Computed values

gas-phase reaction GeH2(CO) → GeH2 + CO by r2SCAN-D4//PBE0-D3(BJ) (remark: not checked against measurements) → bond dissociation enthalpy at 298 K 107.9 kJ/mol
gas-phase reaction Fe(dmp)3 → Fe(dmp)2 + dmp, dmp: 3-dimethylaminopropyl by ωB97M(2)//PBE0-D3(BJ) (remark: not checked against measurements; a ground state's spin is unsure) → bond dissociation enthalpy at 298 K 156.4 kJ/mol
gas-phase reaction AuMe3(C2Me2) → AuMe3 + butyne, C2Me2: 2-butyne, butyne: 2-butyne by CCSD(T)//PBE0-D3(BJ) → bond dissociation enthalpy at 298 K 84.3 kJ/mol
gas-phase reaction TaH2 → TaH + H by r2SCAN-D4//PBE0-D3(BJ) (remark: not checked against measurements; spin-orbit coupling is treated only roughly; a ground state's spin is unsure) → bond dissociation enthalpy at 298 K 309.8 kJ/mol
gas-phase reaction SF5 → SF4 + F by CCSD(T)//PBE0-D3(BJ) (remark: not checked against measurements) → bond dissociation enthalpy at 298 K 156.8 kJ/mol
gas-phase reaction ReCl2 → ReCl + Cl by ωB97M-V//PBE0-D3(BJ) (remark: a ground state's spin is unsure) → bond dissociation enthalpy at 298 K 440.1 kJ/mol, Gibbs energy of reaction at 298 K and 1 bar 403 kJ/mol, Gibbs energy of reaction at 500 K and 1 bar 376 kJ/mol, Gibbs energy of reaction at 700 K and 1 bar 348 kJ/mol
the gas-phase reaction Ta(OEt)5 → Ta(OEt)4 + OEt by ωB97M(2)//PBE0-D3(BJ) (remark: not checked against measurements) → bond dissociation enthalpy at 298 K 443.0 kJ/mol
gas-phase reaction NbMe5 → NbMe4 + Me by PBE0-D3(BJ) (remark: not checked against measurements) → bond dissociation enthalpy at 298 K 186.3 kJ/mol, reaction entropy at 298 K and 1 bar 170 J/(mol K)